- gas-phase silylation TiCpCl3 + SiH4 → Ti(SiH3)Cl3 + CpH: ωB97X-D3(BJ) Ti-Si distance (new bond in the first product) 2.51 Å, Ti-Si Mayer bond order (new bond in the first product) 0.97, Hirshfeld charge on the Ti in the first product 0.35 e, H-C distance (new bond in the second product) 1.11 Å, H-C Mayer bond order (new bond in the second product) 0.92
- A-lanthanum sesquioxide, $\mathrm{V_{La}}$-mediated $\mathrm{Sn_{La}}$ diffusion, path: the lowest for long-range travel within one plane, charge -2: r2SCAN (remark: a rival form or path lies close; depends on the cell's size; it may have changed its form; not checked against measurements) migration barrier at +2% biaxial strain in the (001) plane 1.267 eV